Calculated properties

SnF4 (001) surface, reaction SnCl3* + F* + HCl(g) → SnCl4* + HF(g) at a top Sn atom (originally bonded to 6 F), in-plane supercell area: 1.65 nm2; RPBE//r2SCAN+rVV10 (remark: not checked against measurements; a state may be metastable); reaction energy ΔE for taking up the ligand: 0.12 eV
α-quartz silica (#154), Cu dopant on a Si site (Cu_Si), charge -2, spin 1/2, about C2 symmetry, nucleus: Si with 4 O at 1.55 to 1.65 Å, 3.12 Å from the atom with the most spin, mean of 2 alike; HSE06 hybrid DFT; integrated spin magnetization in the atom's Voronoi volume: 0.003 electrons; PAW-sphere p spin population of the atom: 0.001 electrons; d-orbital spin population in the atom's PAW sphere: 0.002 electrons
the gas-phase dissociative electron attachment e⁻ + SnCl2Br → SnClBr + Cl⁻; B2GP-PLYP-D3(BJ)//ωB97X-D3(BJ) (remark: not checked against measurements); 0 K thermochemical threshold energy: -1.72 eV
the Σ11 (113)[1-10] symmetric tilt grain boundary in fcc Cu; r2SCAN meta-GGA (remark: not checked against measurements); work of separation of the interface: 3.36 J/m2
sulfur at a Σ7 (321)[-111] symmetrical tilt grain boundary in face-centered cubic iridium, GB solute coverage = 1.21 atoms nm⁻²; RPBE (remark: the same calculation in r2SCAN missed its lab check); lowest segregation energy E_seg,min with respect to the most stable solute site in bulk Ir (negative if bound): -1.82 eV
hcp Co (P63/mmc), Zn on Co's site; RPBE (remark: this method missed its lab check); minimum principal component of the elastic dipole tensor (positive = expansive): 2.6 eV; second-largest principal component of the elastic dipole tensor (positive if the defect expands the lattice): 2.6 eV; highest principal component of the elastic dipole tensor, P_max (positive for expansion of the host): 3.1 eV
monoclinic hafnium oxide (#14), Pb dopant on a Hf site (Pb_Hf), spin state with total moment 0 μB for defect charge 0 and 1 μB for defect charge -1; HSE06 hybrid DFT (remark: one charge is never the lowest (negative U); from an extrapolated curve; such barriers missed their lab check, and real ones can be far lower); classical electron capture barrier at charge 0 from the configuration coordinate diagram: 0.32 eV
gas-phase dissociative ionization e⁻ + Mo(NtBu)Br → Mo(NtBu) + Br⁺ + 2 e⁻; ωB97M-V//ωB97X-D3(BJ) (remark: not checked against measurements; a ground state's spin is unsure); 0 K thermochemical threshold energy: 16.02 eV
Al(CH3CH(CH2)CH3)* + H* → Al* + CH3CH(CH3)CH3* on Al/Ni-terminated NiAl(110); rev-vdW-DF2 (remark: this method puts whole depositions too far uphill); energy of reaction with all species adsorbed separately: 0.52 eV
cubic tungsten (W) (#229), freestanding nanowire (growth direction [100], diameter 1.01 nm), temperature 300 K, axial current flow, 16 atoms in the 1D unit cell; r2SCAN meta-GGA (remark: not checked against measurements); G_ball (ΔEF = -0.2 eV): 12.2 G₀; G_ball (ΔEF = -0.1 eV): 15.1 G₀; G_ball (ΔEF = +0.1 eV): 13.1 G₀; G_ball (ΔEF = +0.2 eV): 16.3 G₀
zinc-blende Si0.5Ge0.5, H interstitial defect (H_i), ordered-alloy cell, spin magnetization 0 μB with defect charge +1 and 1 μB with defect charge 0, defect charge 0 taken in a metastable atomic arrangement; r2SCAN meta-GGA (remark: one charge is never the lowest (negative U); from an extrapolated curve; such barriers missed their lab check, and real ones can be far lower); classical electron capture barrier at charge +1 from the configuration coordinate diagram: 0.17 eV
gas-phase electron-impact dissociative ionization e + RhCl2(NH2) → RhCl(NH2)⁺ + Cl + 2e; PBE0-D3(BJ)//ωB97X-D3(BJ) (remark: not checked against measurements; a ground state's spin is unsure); 0 K thermochemical threshold energy: 11.47 eV
amorphous InGaZnO4 with a low mass density of 5.53 g cm⁻³, Zn atom (bonded to 4 O at 1.84 to 2.15 Å), pristine, quenched model 3; LAK on r2SCAN geometries (remark: such values missed their lab check; a learned potential made the glass); nuclear quadrupole coupling constant C_Q of ⁶⁷Zn: -35.9 MHz
gas-phase reaction RhCp(CO)2 → Rh(CO)2 + Cp; a collision-limit estimate on CCSD(T)//PBE0-D3(BJ) with Lindemann falloff (remark: not checked against measurements); log₁₀ kub (s⁻¹), upper bound at T = 300 °C and p(N2) = 100 Pa: -15.5
monoclinic gallium oxide, Y dopant on a Ga site (Y_Ga), octahedral Ga site, neutral charge state, directionally averaged; HSE06 (partly with r2SCAN force constants) + T-matrix and Boltzmann transport (remark: the same calculation in r2SCAN missed its lab check); defect concentration at which κ_latt(300 K) is 10% below its defect-free value: 6e+19 cm^-3
OH* dissociation to H* and O* on the Ru(10-15) surface; r2SCAN+rVV10//rev-vdW-DF2 (remark: the same calculation in rev-vdW-DF2 missed its lab check); reaction barrier measured from the adsorbed reactant: 0.95 eV
amorphous Si3N4 with 4.3 NH2 and 4.3 NH per nm², reaction N-H* + Hf(MeCp)2Me2 → N-Hf(MeCp)2Me* + CH4 (Hf(MeCp)2Me2 = dimethylbis(methylcyclopentadienyl)hafnium), 2.33 nm² cell; ωB97M-V//r2SCAN+rVV10 (remark: r2SCAN+rVV10 missed its lab check on barriers; its edge-sharing tetrahedra may be unusually reactive; one patch of a glass that a learned potential made; the slab has a lower form); ΔE‡ (from the adsorbed state): 1.17 eV; energy of the transition state with respect to the separated reactants: 0.20 eV
reaction CH2OH* → CH2* + OH* on Si/Ti-terminated C54-TiSi2(131) (axes a < b < c); optB88-vdW//rev-vdW-DF2 (remark: not checked against measurements); energy of reaction with all species adsorbed separately: -1.61 eV
gas-phase reaction Al(EtCp)I2 → Al(CH3)I2 + cyclo[C(CH2)CHCHCHCH]; ωB97M(2)//PBE0-D3(BJ) (remark: not checked against measurements); ΔH_298K of reaction: 160.1 kJ mol⁻¹
an O vacancy near the interface of amorphous HfO2 on amorphous InGaZnO4, 6.5 Å into the amorphous InGaZnO4 from interface 2, at a site bonded to 1 Ga + 1 In + 1 Zn; HSE06 hybrid DFT (remark: one site in one model; a nearby site is lower; a lower state of another sort isn't counted; a lower structure may be missing; this method missed its lab check); U_eff (q = +1): -1.07 eV
breakup of surface-bound SiHOC(CH3)(CHC(CH3)(O)) into surface-bound acac and SiH fragments on the PtSi(011) slab terminated by silicon (bulk cell edges b < a < c), acac: acetylacetonate; optB88-vdW//rev-vdW-DF2 (remark: the same calculation in rev-vdW-DF2 missed its lab check; a much lower path may exist); reaction barrier measured from the adsorbed reactant: 1.54 eV
hydroxylated α-Al2O3(0001), with 15.3 bridging OH per nm², band of the O-H stretch of weakly hydrogen-bonded OH bonded to two Al (the higher in wavenumber of 2 such; 2 modes per cell) at the reacting site after the step O-H* + MoOCl4 → O-MoOCl3* + HCl, 1.4 nm² cell; r2SCAN+rVV10 (remark: such values missed their lab check in r2SCAN+rVV10; the product may have lower forms); harmonic band position averaged over modes with intensities as weights: 3714 cm^-1; harmonic frequency with H replaced by D: 2704 cm^-1
defective anatase TiO2 (8 f.u. cell, 2 Ti → W, 1 Ti vacancy), most stable configuration found, fully relaxed cell, P2 symmetry; r2SCAN+rVV10 (remark: not checked against measurements); calculated E_gap: 2.14 eV
hexagonal yttrium (Y) (#194), T2-type planar fault (I3) lying on (0001); LDA on r2SCAN geometries (remark: not checked against measurements); planar fault energy: -8.8 mJ/m²